Simulation summary

Task: estimate the DFT-r2SCAN result for Ca substituting for Zr in ZrTe (space group P-6m2) (1 in 18).
Answer: length of lattice vector a 3.826 Å, lattice parameter c 3.880 Å, mean dopant–neighbour distance over the 6 closest atoms 2.992 Å and lattice volume change on a per-atom basis 1.349 %

Q: What does DFT-HSE06 give for the (001) facet of Al8RhIr2 (space group Immm) (5.7 Å film)?
A: The calculated VBM–CBM gap is 0.00 eV.

Q: What does AM05 give for OsBaTeO6 (space group P312)?
A: The calculated largest spacing between adjacent energy levels near the Fermi level is 0.689 eV and the calculated occupied-unoccupied gap is 0.000 eV.

Q: What does DFT-r2SCAN give for the (11-20) surface of InAl3N2P2 (space group P3m1) (7.0 Å film)?
A: The E_vac − E_CBM is 3.94 eV.